Simulation summary

Q: What does PBEsol give for Re6CoNi (P-6m2)?
A: The formation energy per atom is 0.1 eV atom⁻¹.